Q: What does RPBE ΔSCF on r2SCAN+rVV10 geometries give for an As atom (bonded to 3 H, and to Ta of the surface) of intact adsorbed AsH3 on distorted, bare (100) slab of cubic TaN (adsorbed at a surface density of 0.65 × 10¹⁴ per cm²) (remark: its lab check passed, but had no case like this; the thin slab distorts; the surface is metastable, as it has a lower form; the slab is probably too thin, so it may be 0.4 eV off; its calibration, in a metal, may not carry over; at best metastable, as a reacted form is lower)?
A: The binding energy of the As 3d5/2 photoemission line (zero at the Fermi level, calibrated using one measured line) is 43.59 eV.

Q: What does r2SCAN ΔSCF on r2SCAN+rVV10 geometries give for a surface As atom (bonded to 3 In, and to Si of the adsorbate; 0.4 Å below the adsorbate-free surface's top heavy atom) beside the adsorbed product of the step SiH3(NiPr2) → SiH3* + NiPr2* on bare InAs(110) surface (adsorbed at a surface density of 0.64 × 10¹⁴ per cm²) (remark: its lab check passed, but had no case like this; its calibration, in a metal, may not carry over; the product may have lower forms)?
A: The As 3d5/2 core-level binding energy (CLBE, from the surface's pre-adsorption vacuum level, aligned to one measured peak) is 45.70 eV.

Q: What does PBEsol ΔSCF on r2SCAN+rVV10 geometries give for a surface As atom (bonded to 3 Ga, and to Ti of the adsorbate; 0.3 Å below the adsorbate-free surface's top heavy atom) beside the adsorbed product of the step TiCl4 → TiCl3* + Cl* on bare GaAs(110) surface (adsorbed at a surface density of 0.74 × 10¹⁴ per cm²) (remark: its lab check passed, but had no case like this; its calibration, in a metal, may not carry over; the product may have lower forms)?
A: The As 3d5/2 core-level binding energy (CLBE, from the surface's pre-adsorption vacuum level, aligned to one measured peak) is 45.96 eV.